| crystal | symmetry | case | method | transition level (3+/+) above E_v [eV] | transition level (3+/+) below E_c [eV] | donor level (+/0) above E_v [eV] | donor level (+/0) below E_c [eV] | acceptor level (0/-) above E_v [eV] | acceptor level (0/-) below E_c [eV] |
|---|---|---|---|---|---|---|---|---|---|
| alpha′-gallium(III) sulfide | Cc, No. 9 | Ga self-interstitial (Ga_{i}) | DD-RSH-CAM | 1.85 | 1.67 | 2.79 | 0.73 | 2.79 | 0.73 |